r2SCAN+rVV10 with HSE06 band edges run on Te2SO7 [Pmn21], C on the O site (C_O), Wyckoff position 4b at (0.24, 0.91, 0.87), most favourable chemical potential limit for the defect (remark: further charges may be stable) finished: formation energy with Fermi level at valence band top (charge +4) = -2.98 eV, formation energy with Fermi level at valence band top (charge +3) = -1.05 eV, formation energy with Fermi level at valence band top (charge +2) = 0.20 eV
r2SCAN with HSE06 band edges run on Ba4TiN4 [P-1], C on the N site (C_N), Wyckoff 2i, x = 0.08, y = 0.64, z = 0.14, at equilibrium with the decomposition phases finished: formation energy with Fermi level at valence band top (charge +2) = 2.79 eV
r2SCAN with HSE06 band edges run on ilmenite-type CuVO3 [R-3], Cl on the O site (Cl_O), Δμ at the growth limit of lowest defect ΔHf (remark: further charges may be stable) finished: formation energy with Fermi level at valence band top (charge +1) = 1.03 eV
r2SCAN with HSE06 band edges run on cotunnite hafnium oxide [Pnma], Sc on the Hf site (Sc_Hf), Δμ at the growth limit of lowest defect ΔHf finished: formation energy with Fermi level at valence band top (charge -1) = 2.73 eV
r2SCAN with HSE06 band edges run on K2NiF4-type barium orthostannate, La on the Ba site (La_Ba), Δμ at the growth limit of lowest defect ΔHf (remark: further charges may be stable) finished: formation energy with Fermi level at valence band top (charge +1) = -2.48 eV
r2SCAN with HSE06 band edges run on Ca(OH)Cl (calcium hydroxychloride) [P63mc], S on the Cl site (S_Cl), Δμ at the growth limit of lowest defect ΔHf (remark: further charges may be stable) finished: formation energy with Fermi level at valence band top (charge +2) = -1.14 eV, formation energy with Fermi level at valence band top (charge +1) = 0.01 eV
r2SCAN with HSE06 band edges run on Sr2Zr7O16 [R-3], N on the O site (N_O), Wyckoff 6c, x = 0, y = 0, z = 0.43, in the chemical potential limit that most favors the defect (remark: further charges may be stable) finished: formation energy with Fermi level at valence band top (charge +1) = 0.03 eV
r2SCAN with HSE06 band edges run on Nb2MoO8 [P1], Cl on the O site (Cl_O), 1a site, fractional coordinates 1.0, 0.55, 0.0, growth limit where the defect forms most readily (remark: further charges may be stable) finished: formation energy with Fermi level at valence band top (charge +1) = -0.99 eV
r2SCAN with HSE06 band edges run on Sr2V2O7 (strontium pyrovanadate) [C2/m], W on the vanadium site (W_V), Δμ at the growth limit of lowest defect ΔHf finished: formation energy with Fermi level at valence band top (charge +1) = -1.77 eV
r2SCAN with HSE06 band edges run on Ca6GaN5 [P63/mcm], N on Ga's site, in the growth that favours it most (remark: further charges may be stable) finished: formation energy with Fermi level at valence band top (charge +2) = 0.32 eV
r2SCAN with HSE06 band edges run on Ba2ZnN2 [I4/mmm], O on the N site (O_N), Δμ at the growth limit of lowest defect ΔHf (remark: further charges may be stable) finished: formation energy with Fermi level at valence band top (charge +1) = -0.36 eV
r2SCAN with HSE06 band edges run on Th2O(PO4)2 (dithorium oxide phosphate) [Cmce], Gd on the Th site (Gd_Th), Δμ at the growth limit of lowest defect ΔHf finished: formation energy with Fermi level at valence band top (charge 0) = 2.35 eV, formation energy with Fermi level at valence band top (charge -1) = 3.77 eV